Simulation summary

compound & case & functional & remark & quadrupole coupling C_Q of ⁷¹Ga [MHz] \\
\hline
amorphous InGaZnO4 & Ga atom (bonded to 6 O; to 5 O without the defect; 3.42 Å from the defect) at interstitial H (charge -1; as a hydroxyl; nearest metals Ga at 2.3 Å, In at 2.4 Å, Ga at 2.4 Å, Ga at 2.6 Å and In at 3.0 Å) & LAK on r²SCAN geometries & such values missed their lab check; a learned potential made the glass; metals trap two of the electrons, and in HSE06 such forms are almost never as stable as charge +1; includes a lasting rearrangement of the glass & -18.9 \\